Q: What does GGA-PBE give for CoEr2Fe2Sn5 (No. 72)?
A: The formation energy is -0.21 eV/atom.

Q: What does PET-MAD-S 1.6 (machine-learned potential) give for NY (No. 216)?
A: The elastic Debye temperature is 363.3 K.

Q: What does PBE+D3(BJ) give for ordered GaTe0.125Se0.875 (No. 156)?
A: The formation energy is -0.52 eV/atom.

Task: estimate the CHGNet 0.3.0 (machine-learned potential) result for Fe3O6Te (No. 146).
Answer: elastic constant C44 27.18 GPa, Poisson's ratio (Hill average) 0.391, longitudinal speed of sound in a polycrystal 5.125 km/s, transverse speed of sound in a polycrystal 2.167 km/s and elastic Debye temperature 320.7 K